Simulation summary

Q: What does r2SCAN give for Mg3ZrCu4 [R-3m]?
A: The average Bader volume of Mg is 5.9 Å³, the average Bader volume of Zr is 15.2 Å³ and the average Bader volume of Cu is 23.3 Å³.

Task: estimate the r2SCAN result for CoRhPd4 [C2/m].
Answer: average Bader volume of Co 11.3 Å³, average Bader volume of Rh 14.7 Å³ and average Bader volume of Pd 15.0 Å³

Task: estimate the r2SCAN+U result for lithium nickel phosphate [Pnma].
Answer: average Bader volume of Li 3.0 Å³, average Bader volume of Ni 9.1 Å³, average Bader volume of P 2.8 Å³ and average Bader volume of O 13.4 Å³

Task: estimate the r2SCAN result for HfPt2Zn [Fm-3m].
Answer: average Bader volume of Hf 11.9 Å³, average Bader volume of Pt 20.9 Å³ and average Bader volume of Zn 11.5 Å³

Q: What does r2SCAN give for Sr2Cu2SbAs [P-6m2]?
A: The average Bader volume of Sr is 19.4 Å³, the average Bader volume of Cu is 19.4 Å³, the average Bader volume of Sb is 36.0 Å³ and the average Bader volume of As is 32.0 Å³.

Task: estimate the r2SCAN result for Ra2LuPoO6 [Fm-3m].
Answer: average Bader volume of Ra 26.3 Å³, average Bader volume of Lu 11.4 Å³, average Bader volume of Po 13.4 Å³ and average Bader volume of O 14.5 Å³

Q: What does r2SCAN give for PtAg4 [R-3m]?
A: The average Bader volume of Pt is 17.8 Å³ and the average Bader volume of Ag is 16.4 Å³.

Task: estimate the r2SCAN+rVV10 result for NaPbInCl4 [P21/m].
Answer: average Bader volume of Na 9.7 Å³, average Bader volume of Pb 24.4 Å³, average Bader volume of In 33.9 Å³ and average Bader volume of Cl 33.1 Å³

Task: estimate the r2SCAN result for Cu3Mg2SbO6 [R-3c].
Answer: average Bader volume of Cu 15.3 Å³, average Bader volume of Mg 4.6 Å³, average Bader volume of Sb 9.0 Å³ and average Bader volume of O 13.0 Å³

Task: estimate the r2SCAN+U result for Li2PbPuBr8 [P-1].
Answer: average Bader volume of Li 4.0 Å³, average Bader volume of Pb 26.0 Å³, average Bader volume of Pu 19.4 Å³ and average Bader volume of Br 42.1 Å³

Q: What does r2SCAN+rVV10 give for Ra6Se5S [C2/m]?
A: The average Bader volume of Ra is 33.3 Å³, the average Bader volume of Se is 45.0 Å³ and the average Bader volume of S is 40.6 Å³.

Task: estimate the r2SCAN result for NbV3C2As2 [P3m1].
Answer: average Bader volume of Nb 12.2 Å³, average Bader volume of V 8.8 Å³, average Bader volume of C 11.5 Å³ and average Bader volume of As 19.0 Å³

Q: What does r2SCAN give for HfZn5 [Cmmm]?
A: The average Bader volume of Hf is 15.0 Å³ and the average Bader volume of Zn is 15.4 Å³.

Q: What does r2SCAN+rVV10 give for CsKHg2Sb2 [P-3m1]?
A: The average Bader volume of Cs is 41.0 Å³, the average Bader volume of K is 22.1 Å³, the average Bader volume of Hg is 34.4 Å³ and the average Bader volume of Sb is 42.7 Å³.

Q: What does r2SCAN+rVV10 give for Fr2Hg3Sn2S8 [P-1]?
A: The average Bader volume of Fr is 42.1 Å³, the average Bader volume of Hg is 25.2 Å³, the average Bader volume of Sn is 17.9 Å³ and the average Bader volume of S is 30.9 Å³.

Task: estimate the r2SCAN+rVV10 result for ZrS2Cl2 [C2/m].
Answer: average Bader volume of Zr 11.9 Å³, average Bader volume of S 25.4 Å³ and average Bader volume of Cl 26.9 Å³

Task: estimate the r2SCAN result for GdY2SbO7 [Cmcm].
Answer: average Bader volume of Gd 14.8 Å³, average Bader volume of Y 12.2 Å³, average Bader volume of Sb 9.0 Å³ and average Bader volume of O 14.1 Å³

Task: estimate the r2SCAN result for Am4Zr3O12 [P-1].
Answer: average Bader volume of Am 17.6 Å³, average Bader volume of Zr 10.6 Å³ and average Bader volume of O 13.9 Å³

Task: estimate the r2SCAN result for CaNi5P2 [Immm].
Answer: average Bader volume of Ca 12.2 Å³, average Bader volume of Ni 12.2 Å³ and average Bader volume of P 14.7 Å³

Task: estimate the r2SCAN result for YMnGa4 [Cmcm].
Answer: average Bader volume of Y 15.9 Å³, average Bader volume of Mn 14.3 Å³ and average Bader volume of Ga 19.3 Å³

Task: estimate the r2SCAN result for Ag4TiS4 [I-42m].
Answer: average Bader volume of Ag 21.4 Å³, average Bader volume of Ti 10.0 Å³ and average Bader volume of S 25.0 Å³

Task: estimate the r2SCAN+rVV10 result for CsIn4Br5 [I4/mmm].
Answer: average Bader volume of Cs 37.6 Å³, average Bader volume of In 33.4 Å³ and average Bader volume of Br 41.0 Å³

Q: What does r2SCAN give for VNi12Al3 [P4/mmm]?
A: The average Bader volume of V is 8.9 Å³, the average Bader volume of Ni is 12.5 Å³ and the average Bader volume of Al is 5.0 Å³.

Q: What does r2SCAN give for LaPt2Sn [P63/mmc]?
A: The average Bader volume of La is 20.6 Å³, the average Bader volume of Pt is 23.9 Å³ and the average Bader volume of Sn is 20.4 Å³.